Simulation summary

formula; case; functional; remark; transition level above valence band of amorphous In3GaZn2O8 (+2/0) [eV]
vacant O site near the boundary between non-crystalline HfO₂ and non-crystalline In₃GaZn₂O₈; 6.4 Å into the amorphous In3GaZn2O8 from interface 1, at a site bonded to 1 Ga + 2 In + 1 Zn; HISS; "one site in one model; one charge is only metastable; the glass itself may hold the carrier; a lower structure may be missing; the same calculation in HSE06 missed its lab check"; 3.53